{"formula": "Au(111) [Fm-3m] deposited on LaTe(100) [Fm-3m], lattice match 2", "xc": "r2SCAN+rVV10", "work of separation [J/m2]": 1.82, "minimum distance across the interface d_min [angstrom]": 2.91, "contact potential difference Φ(film) − Φ(substrate) [eV]": 2.50}
{"formula": "Ti(10-11) [P6_3/mmc] deposited on InGaP2(100) [P-4m2] [zincblende (110)]", "xc": "r2SCAN+rVV10", "remark": "this method failed a lab check: work of separation", "work of separation [J/m2]": 2.96}
{"formula": "Fm-3m CaF2(111) on P4mm BaTiO3(100)", "xc": "r2SCAN+rVV10", "work of separation [J/m2]": 0.806, "minimum distance across the interface d_min [angstrom]": 2.01, "dipole potential step across the interface [eV]": -0.675}
{"formula": "ZrO2(001) [P4_2/nmc] deposited on GeAsSe(001) [Pnna]", "xc": "r2SCAN+rVV10", "work of separation [J/m2]": 0.472, "minimum distance across the interface d_min [angstrom]": 3.00, "dipole potential step across the interface [eV]": 0.840}
{"formula": "I4/mmm ZrH2(101) on R-3c InF3(01-12)", "xc": "r2SCAN+rVV10", "remark": "this method failed a lab check: work of separation", "work of separation [J/m2]": 1.56}
{"formula": "Bi2MoO6(120) [Pca2_1] deposited on 4H SiC(11-20)", "xc": "r2SCAN+rVV10", "work of separation [J/m2]": 1.44, "minimum distance across the interface d_min [angstrom]": 1.64, "dipole potential step across the interface [eV]": -0.538}
{"formula": "Ti(0001) [P6_3/mmc] deposited on LaAlO3(0001) [R-3c], lattice match 3", "xc": "r2SCAN+rVV10", "remark": "this method failed a lab check: work of separation", "work of separation [J/m2]": 2.26}
{"formula": "NbRu(101) [P4/mmm] deposited on ZnS(110) [F-43m]", "xc": "r2SCAN+rVV10", "remark": "this method failed a lab check: work of separation", "work of separation [J/m2]": 2.03}
{"formula": "GeTe(111) [Fm-3m] deposited on Rb2S3(110) [Cmc2_1]", "xc": "r2SCAN+rVV10", "work of separation [J/m2]": 0.379, "minimum distance across the interface d_min [angstrom]": 2.42, "dipole potential step across the interface [eV]": 1.19}
{"formula": "GaP(100) [F-43m] deposited on Y3TaO7(010) [C222_1], lattice match 2", "xc": "r2SCAN+rVV10", "work of separation [J/m2]": 0.831, "minimum distance across the interface d_min [angstrom]": 1.84, "dipole potential step across the interface [eV]": 0.418}
{"formula": "CaS(100) [Fm-3m] deposited on Ba3MgNb2O9(01-11) [P-3m1]", "xc": "r2SCAN+rVV10", "work of separation [J/m2]": 1.62, "minimum distance across the interface d_min [angstrom]": 2.47, "dipole potential step across the interface [eV]": 0.0234}
{"formula": "W(110) [Im-3m] deposited on NiGe(001) [Pnma]", "xc": "r2SCAN+rVV10", "work of separation [J/m2]": 3.79, "minimum distance across the interface d_min [angstrom]": 2.49, "contact potential difference Φ(film) − Φ(substrate) [eV]": 0.313}
{"formula": "SrS(100) [Fm-3m] deposited on MoSe2(0001) [P6_3/mmc]", "xc": "r2SCAN+rVV10", "work of separation [J/m2]": 0.374, "minimum distance across the interface d_min [angstrom]": 3.57, "dipole potential step across the interface [eV]": -0.221}
{"formula": "Im-3m Fe(111) on R-3c Al2O3(0001)", "xc": "r2SCAN+rVV10", "remark": "this method failed a lab check: work of separation", "work of separation [J/m2]": 1.80}
{"formula": "LaScO3(100) [Pnma] deposited on SiGe(110) [F-43m]", "xc": "r2SCAN+rVV10", "work of separation [J/m2]": 1.88, "minimum distance across the interface d_min [angstrom]": 1.70, "dipole potential step across the interface [eV]": -2.02}
{"formula": "Au(111) [Fm-3m] deposited on ScTaO4(010) [P2/c]", "xc": "r2SCAN+rVV10", "remark": "this method failed a lab check: work of separation", "work of separation [J/m2]": 0.661}